Calculated properties

- rutile TiO2 in P42/mnm, vanadium (V, which isn't a vacancy) on Ti's site, charge -1, spin 1, about D2h symmetry, nucleus: Ti with 6 O at 1.92 to 2.02 Å, 3.54 Å from the atom with the most spin, mean of 4 alike: PBEsol on HSE06 geometries (remark: not checked against measurements) C_Q(⁴⁷Ti) -10.9 MHz
- Ta₅N₆ in No. 193, oxygen interstitial migration, along [001], the fastest diffusion direction: RPBE + harmonic transition-state theory on rescaled r2SCAN geometries and vibrations (remark: not checked against measurements; the real crystal is probably full of vacancies, unlike this ideal one; a lower path may have been missed; most of the impurity would be trapped at vacancies, so a measured diffusivity would be lower) log10 of the diffusion coefficient in m²/s at 100 °C -28.7, log10 of the diffusion coefficient in m²/s at 400 °C -18.5, log10 of the diffusion coefficient in m²/s at 800 °C -13.8, diffusion activation energy Q (from the slope of the Arrhenius plot at 400 °C) 1.69 eV, common logarithm of the diffusion frequency factor D₀ in m²/s at 400 °C -5.9
- m-zirconia, chlorine-silicon pair (Cl(O)–Si(Zr)), energetically preferred configuration in each charge state: DD-r2SCAN (remark: not checked against measurements) lowest eigenvalue of the elastic dipole tensor in charge state -1, with the Fermi level at the VBM (positive for lattice expansion) 2.1 eV, elastic dipole P_mid (intermediate eigenvalue, positive for outward expansion of the crystal), charge -1, E_F = VBM 6.5 eV, P_max(q = -1, E_F = E_VBM), largest eigenvalue of the elastic dipole tensor (positive = expansion) 12.3 eV
- CH₃NC(CH₂)NCH₂* → CH₃NC(CH₂)N* + CH₂* on the Al/Cu-terminated θ-CuAl₂(101) surface: harmonic transition-state theory on r2SCAN+rVV10//rev-vdW-DF2 (remark: the same calculation in rev-vdW-DF2 missed its lab check on barriers) log10 of the forward rate coefficient in s⁻¹ at 200 °C 1.1, log10 of the forward rate coefficient in s⁻¹ at 300 °C 3.3, log10 of the forward rate coefficient in s⁻¹ at 400 °C 4.9
- amorphous multicomponent oxide with In, Ga and Zn cations in a mole ratio of 2:1:2, Ga atom (bonded to 5 O; 2.49 Å from the defect) at interstitial H (charge +1; as a hydroxyl; nearest metals Ga at 2.5 Å, Ga at 2.5 Å, Zn at 2.6 Å, In at 2.7 Å and In at 2.7 Å): r2SCAN (remark: such values missed their lab check; a learned potential made the glass; includes a lasting rearrangement of the glass) ⁷¹Ga quadrupolar coupling constant C_Q -11.7 MHz, quadrupolar asymmetry parameter η_Q 0.78
- ZnInGaO₄ (indium gallium zinc oxide) in No. 160, substitutional phosphorus on the oxygen site (P(O)), ordered crystal model, O site in a 3 Ga/1 Zn coordination shell, off-centre relaxation of P, defect charge q = +1, N_def = 1×10^20 cm^-3, phonon-electron scattering omitted: r2SCAN + T-matrix and Boltzmann transport (remark: this method missed its lab check on dopants that give free carriers; the defect's scattering is probably a little low; the real, disordered material conducts heat much less well) lattice contribution to the thermal conductivity in the c direction at room temperature 14.2 W/m·K
- ordered Hf₀.₅Zr₀.₅O₂ in No. 7, gallium-hydrogen pair (Ga(Hf)–Hᵢ), polar orthorhombic phase, Hf and Zr in alternate (001) planes, charge +1, spin 1/2, about C1 symmetry, nucleus: O with 2 Hf at 2.10 to 2.18 Å, 1 Zr at 2.25 Å and 1 O at 2.27 Å, 2.27 Å from the atom with the most spin: DD-PBE0 on HSE06 geometries (remark: a lower, rearranged state exists) Fermi contact hyperfine coupling a_iso of ¹⁷O -54.1 MHz, axial component of the ¹⁷O hyperfine tensor, (A∥ − A_iso)/2 -62.3 MHz, ¹⁷O quadrupole coupling constant -5.28 MHz, Voronoi spin population of the atom 0.383 electrons
- regular As-As bond with added NH near the interface of Al2O3 on As-terminated In0.5Ga0.5As(001), 1.2 Å below the upper Al₂O₃/As-terminated In₀.₅Ga₀.₅As(001) interface (interface 1), in the In₀.₅Ga₀.₅As: r2SCAN (remark: one site in one model; this method missed its lab check) d(N-H), q = 0 1.009 angstrom, ω_e of the N-H stretch, charge state 0 3552 1/cm, anharmonic N-H stretch LVM frequency, charge state 0 3390 1/cm, harmonic N-D stretch wavenumber at charge state 0 2596 1/cm, anharmonic N-D stretch wavenumber at charge state 0 2509 1/cm
- wurtzite-type Zn₀.₆₇Mg₀.₃₃O with beryllium substituted on 4.17% of the cation sites, fully relaxed, single Zn₃₀Mg₁₆Be₂O₄₈ SQS, single domain: r2SCAN (remark: the same calculation in r2SCAN+rVV10 missed its lab check) piezoelectric coefficient d33 13.3 pm/V, piezoelectric coefficient d31 -6.2 pm/V, piezoelectric coefficient d15 -9.9 pm/V, d33,f of a substrate-clamped film along the c axis 6.85 pm/V
- Ga–N bond cleavage in GaF₂(H₂O)-NHGa(OH)₂(H₂O) (a cluster model of GaN) by HF in aqueous solution, explicit solvation by 3 further H2O, 1 mol dm⁻³ etchant, mechanism in which the metal first coordinates the new ligand: LC-ωPBE-D3(BJ)/SMD//B3LYP-D4 (remark: this method missed its lab check; includes the metal's uptake of water; the metal may hold too few waters; forms with a further bridge, which can be much lower, were left out) complexation free energy at 25 °C (reactant complex minus separated reactants) -10.6 kJ mol⁻¹, ΔG at 25 °C from the separated reactants to the first transition state (Ga–F bond formation with hydrogen transfer) 5.9 kJ mol⁻¹, G_rel of the intermediate after coordination of a new non-water ligand to the metal and before bond cleavage (25 °C, reference: separated reactants) -19.2 kJ mol⁻¹, Gibbs free energy ΔG at 25 °C of the second transition state, in which the Ga–N bond breaks and H is transferred, referenced to infinitely separated reactants 48.9 kJ mol⁻¹, Gibbs energy ΔG of the post-reactive complex relative to the reactants at infinite separation (25 °C) -43.0 kJ mol⁻¹
- Re in P63/mmc, interstitial F, under 1 bar each of HF and H2, if no compound forms: PBEsol on rescaled r2SCAN geometries (remark: not checked against measurements) log₁₀ c_eq (dissolved F atoms per host atom, T = 100 °C) -72.2, log₁₀ c_eq (dissolved F atoms per host atom, T = 400 °C) -42.2, log₁₀ c_eq (dissolved F atoms per host atom, T = 800 °C) -28.2
- fluorinated α-Al₂O₃ (0001) surface with an F coverage of 10.2 nm⁻², ligand transfer F* + SiHCl(CH3)2 → H* + SiFCl(CH3)2, which hands H to a top Al atom (originally bonded to 2 O and 2 F), 1.37 nm² supercell: transition-state theory on r2SCAN+rVV10 (remark: this method missed its lab check on barriers; the starting site has a lower form) common logarithm of the reaction frequency per free site in s⁻¹ at 150 °C, gas supplied at 1 Torr -3.5, common logarithm of the reaction frequency per free site in s⁻¹ at 250 °C, gas supplied at 1 Torr -2.8, common logarithm of the reaction frequency per free site in s⁻¹ at 350 °C, gas supplied at 1 Torr -2.3, log10 k_ads→TS (s⁻¹) at 150 °C, adsorbed state as reactant 3.0, log10 k_ads→TS (s⁻¹) at 250 °C, adsorbed state as reactant 4.6, log10 k_ads→TS (s⁻¹) at 350 °C, adsorbed state as reactant 5.7
- Ga dangling bond (backed by three N) with Zn in place of the Ga near the interface of Al2SiO5 on GaN(0001), in the GaN, 0.8 Å away from interface 1 with Al₂SiO₅, gallium face (0001): HSE06 (remark: one site in one model; a hybrid's energy for a metal is a doubtful reference; not checked against measurements) passivation reaction energy (negative if exothermic) exchanging atoms with hcp Zn and α-Ga (Fermi level at mid-gap of GaN) 0.54 eV
- amorphous Na2Si2O5, one He atom, at one cell's lowest site, centred 2.51 Å from the nearest atom of the undisturbed glass, closest contact He to Na 2.54 Å: rev-vdW-DF2 on r2SCAN+rVV10 geometries (remark: not checked against measurements; a learned potential made the glass) insertion energy (from the gas phase, negative when bound) -0.01 eV
- Pd₂Al₃ in No. 164, D5₁₃ lattice, sheared in [0001] on (11-20) with the cell free to relax all other stresses: r2SCAN (remark: the indices depend on the axes' setting, which may be turned 180° about c from the usual one) d(Al–Al) (most elongated Al–Al bond, shear strain γ = 17.5%) 3.329 angstrom, d(Al–Al) (most elongated Al–Al bond, shear strain γ = 18.4%) 3.388 angstrom, d(Al–Al) (most elongated Al–Al bond, shear strain γ = 19.2%) 3.519 angstrom, d(Al–Al) (most elongated Al–Al bond, shear strain γ = 21%) 4.009 angstrom
- an extra K atom in amorphous HfAl2O5, Fermi level at mid-gap: DD-PBE0 on r2SCAN geometries (remark: not checked against measurements; a learned potential made the glass) stable charge state q 1 e
- Ga₂O₃ with an amorphous structure, O atom (neighbours Ga at 1.90 Å (which has 5 O), Ga at 1.90 Å (5 O), Ga at 1.95 Å (6 O)), melt-quench model no. 8, without defects, 1 eV smearing, energy calibration from the experimental ZnO peak position: r2SCAN with half a core hole (remark: such values missed their lab check; a learned potential made the glass) leading-edge position of the O K-edge XAS at σ_abs = 0.25 Mb 532.47 eV, intensity-weighted mean energy of the O K-edge absorption (528–548 eV) 539.65 eV, E_peak (O K-edge XAS, peak 1 of 3) 534.7 eV, O K-edge photoabsorption peak location (no. 2 of 3) 541.7 eV, O K-edge XAS peak energy E_peak (3rd of 3) 544.6 eV
- Pd_4 on Si(111) terminated with 1 ML CH₃, counted as one CH₃ per top Si atom, adsorbed without reacting with the surface: HSE06+D3(BJ)//r2SCAN+rVV10 (remark: the same calculation in r2SCAN+rVV10 missed its lab check; an atom lies within the surface; the lowest form lies wholly beneath the top layer; the two forms lie at unlike depths, so it's no preference of shape; the flat form isn't level) energy of the heaped or upright form relative to the flat-lying form 7.25 eV
- HfSiO₄ (hafnium silicate) in No. 141, silicon-vacancy pair (Si(Hf)–Va(Hf)), charge 0, spin 1, about C1 symmetry, nucleus: O with 1 Si at 1.62 Å and 2 Hf at 2.12 to 2.34 Å, 5.22 Å from the atom with the most spin: HSE06 PAW-sphere p spin population of the atom 0.025 electrons
- α-cristobalite SiO₂(101) slab bearing 4.9 single silanols (≡Si-OH) per square nanometer of surface, band of the O-H stretch of weakly hydrogen-bonded OH bonded to Si (the lower in wavenumber of 2 such; one mode per cell) at the reacting site before the step Ge-O-H* + HfCl4 → Ge-O-HfCl3* + HCl (earlier: GeCl4 binds at O-H and loses Cl as HCl, then H2O replaces the grafted group's Cl with OH, releasing HCl (three times)), 1.6 nm² surface cell: r2SCAN+rVV10 (remark: such values missed their lab check in r2SCAN+rVV10; rough for a hydrogen-bonded group) anharmonic wavenumber estimated from a Morse potential 3496 1/cm
- Zn-doped GaP (F-43m, 3.9×10²⁰ cm⁻³, 1.56% of Ga sites substituted), periodic dopants in charge state q = 0, undoped lattice parameters from r2SCAN, w/o SOC: LAK on r2SCAN geometries (remark: not checked against measurements) energy of the L-point electron valley measured from the conduction-band edge, without doping 0.229 eV, L-valley energy shift with respect to the CB edge due to doping -0.004 eV, energy separation of the Γ valley from the lowest conduction band minimum in the undoped crystal 0.660 eV, conduction valley shift (E_Γ − E_c)_doped − (E_Γ − E_c)_undoped -0.010 eV
- substitutional W_Si at the coincidence-site interface of C54-structure TiSi₂(001) with a graphene bilayer, most stable site, one solute atom per 0.59 nm², matched at 1:4 surface cells, rotated by 0.1°, graphene strained by -2.8% and -3.4%, with a the shortest axis and c the longest: r2SCAN+rVV10 (remark: an idealized interface, with no sites tried inside the graphene) d_min(W-Si) at the W solute 2.44 angstrom, d_min(W-Ti) at the W solute 2.70 angstrom, q_Bader of the W solute -0.14 e, Voronoi polyhedral volume of the W solute atom 16.5 Å^3
- Zr-doped Sr₅Ti₄O₁₃ (Ruddlesden-Popper phase, 2 Ti replaced per 2 formula units), lowest arrangement found, stress-free, space group Cc, the ideal Ruddlesden-Popper cell's axes a ≤ b: r2SCAN+rVV10 (remark: not checked against measurements) lattice parameter a 3.935 angstrom, b lattice parameter 3.935 angstrom, cell parameter along the c axis 36.392 angstrom, V_f.u. 281.80 Å^3, average cation–anion–cation bond angle between linked octahedra 171.1 °
- initially bare bixbyite Y₂O₃(111) surface after replacement of 1.5 O/nm² with Br (2 Br per O replaced), 1.94 nm² supercell: RPBE//r2SCAN+rVV10 change in vacuum level on surface modification, aligned to the potential in the slab interior 1.03 eV
- pristine bixbyite In₂O₃(111), etch step *InBr2 + HBr(g) → *InBr2-Br + H (on 1 Br), where Br is shared with In (HBr splitting its H-Br bond; once the site has reacted with 2 HBr), cell area 1.78 nm²: r2SCAN+rVV10 (remark: the reference surface relaxed to a lower form; the site starts with other ligands than the equation's; so low a frequency is only rough) TS imaginary frequency (lower bound) 22 1/cm
- amorphous multicomponent oxide with In, Ga and Zn cations in a mole ratio of 1:2:1, O atom (bonded to 1 In and 2 Ga; 2.87 Å from the defect) at an O vacancy holding one H (charge +1; as H on metal; the missing O was bonded to 2 Ga and 1 Zn; nearest metals Ga at 1.7 Å, Zn at 2.2 Å, Ga at 2.9 Å, Ga at 3.0 Å and Zn at 3.3 Å): HSE06 on r2SCAN geometries (remark: such values missed their lab check; a learned potential made the glass; includes a lasting rearrangement of the glass) ¹⁷O quadrupolar coupling constant C_Q 5.12 MHz
- solid C15H30N3S6Sb (SMILES CCN(CC)C(=S)[S][Sb]([S]C(=S)N(CC)CC)[S]C(=S)N(CC)CC), molecular crystal in P21/c with Z = 4 in the primitive cell, ordered approximant of a disordered structure: rev-vdW-DF2 (remark: this method missed its lab check on differences between like compounds) Δ_subE_ZPE -2.4 kJ mol⁻¹
- amorphous In-Ga-O with In:Ga = 1:5, H atom (neighbours In at 1.72 Å (which has 5 O); nearest O at 2.34 and 2.51 Å) at interstitial H (charge -1; as H on metal; nearest metals In at 1.7 Å, Ga at 2.3 Å, Ga at 2.7 Å, Ga at 2.9 Å and Ga at 3.0 Å): r2SCAN (remark: such values missed their lab check, which had only other elements; a learned potential made the glass; usually not the lowest form at this charge; includes a lasting rearrangement of the glass) electric quadrupole coupling constant C_Q of the ²H nucleus 0.069 MHz, quadrupolar asymmetry parameter η_Q 0.08
- the reaction Rh(CF3C(O)CC(CF3)O)* → Rh* + CF3C(O)CC(CF3)O* on Rh(100): r2SCAN+rVV10//rev-vdW-DF2 (remark: the same calculation in rev-vdW-DF2 missed its lab check; a bond is so stretched that an adsorbate may be little more than its pieces; a ligand is bound by another atom than usual) E_a from the adsorbed reactant 0.80 eV
- monoclinic HfO2 in P21/c, Ba on Hf's site next to Nb on Hf's site, charge -2, spin 1/2, about C1 symmetry, nucleus: Ba with 7 O at 2.37 to 2.59 Å, part of the defect, 3.34 Å from the atom with the most spin: PBEsol on HSE06 geometries (remark: the isotropic part lacks core polarization) isotropic ¹³⁷Ba hyperfine coupling a -2.61 MHz, anisotropic ¹³⁷Ba hyperfine parameter b (A∥ = a + 2b) 0.57 MHz
- Al(CH₃CH(CH₂)CH₃)3* → Al(CH₃CH(CH₂)CH₃)2* + CH₃CH(CH₂)CH₃* on Al/Sc-terminated Al₃Sc(111) with 3.4 N(CH₃)₂ nm⁻² preadsorbed, supercell area of 2.03 nm²: harmonic transition-state theory on r2SCAN+rVV10//rev-vdW-DF2 (remark: the same calculation in rev-vdW-DF2 missed its lab check on clean surfaces' barriers; the layer rearranges into a higher form than its reference, and a lower one may exist; the barrier may be far too high, as the top wasn't joined to the reactant; getting through the layer probably has a higher barrier; no saddle, as the path falls straight to the products; may be too fast, as any rise to the separated fragments isn't counted) log10 of the forward rate coefficient in s⁻¹ at 200 °C 5.8, log10 of the forward rate coefficient in s⁻¹ at 300 °C 6.6, log10 of the forward rate coefficient in s⁻¹ at 400 °C 7.1, log10 γ (reaction probability per gas-phase collision with the surface, no blocking by the layer, 300 °C) -7.9
- perovskite modification of PbTiO₃, film with -2% biaxial strain in the (110) plane, Pm symmetry, pseudocubic frame with a ≤ b: LDA (remark: the same calculation in PBEsol on the r2SCAN+rVV10 structure missed its lab check; one mode may be slightly unstable) optical relative permittivity parallel to a 7.66, electronic dielectric constant ε_∞ along b 7.55, ε_∞ (E ∥ c) 7.86